When BaLaZn2Si2 (P-3m1) is calculated with rMS-RPBEl, the V/N is 24.8 Å³/atom.
When rhombohedral Ge5 Si1 Sn4 (R3m, no. 160) (at a pressure of 0.5 GPa) is calculated with r2SCAN (remark: without LO-TO splitting), the top zone-centre optical mode is 369 cm⁻¹.